According to r²SCAN+rVV10, KPb3SbTe5 [C2/m] has a lowest optical vibration of 27 cm⁻¹ and a highest vibration at Γ, with the longitudinal shift of 158 cm⁻¹. At the r²SCAN+D4 level, ZrO(SO4) [Cmc21, #36] shows a lowest optical vibration of 73 cm⁻¹, a highest vibration at Γ, with the longitudinal shift of 1276 cm⁻¹, a total width of the hyperbolic ranges of 664 cm⁻¹ and a lowest polar vibration of 90 cm⁻¹. At the r²SCAN+rVV10 level, KAlF4 [Cmcm, #63] shows a lowest optical vibration of 85 cm⁻¹, a highest vibration at Γ, with the longitudinal shift of 794 cm⁻¹ and a total width of the hyperbolic ranges of 371 cm⁻¹. At the r²SCAN+rVV10 level, MoO3-II [P21/m, #11] shows a lowest optical vibration of 99 cm⁻¹ and a highest vibration at Γ, with the longitudinal shift of 1061 cm⁻¹. According to r2SCAN meta-GGA, LiGdCoH6 [F-43m] has a lowest optical vibration of 176 cm⁻¹, a highest vibration at Γ, without the longitudinal shift of 1623 cm⁻¹ and a frequency of H in step with its own copies of 1127 cm⁻¹. According to r²SCAN+rVV10, K11Na10Cl21 [Imm2, #44] has a lowest optical vibration of 41 cm⁻¹, a highest vibration at Γ, with the longitudinal shift of 247 cm⁻¹ and a frequency of Na in step with its own copies of 126 cm⁻¹. According to r²SCAN+rVV10, hexagonal LaBr3 has a lowest optical vibration of 74 cm⁻¹ and a top vibration frequency of 189 cm⁻¹. According to r²SCAN+rVV10, La3AsO4(AsO4)(N3) [P1] has a lowest optical vibration of 47 cm⁻¹, a highest vibration at Γ, with the longitudinal shift of 2186 cm⁻¹, a total width of the hyperbolic ranges of 586 cm⁻¹ and a lowest polar vibration of 47 cm⁻¹.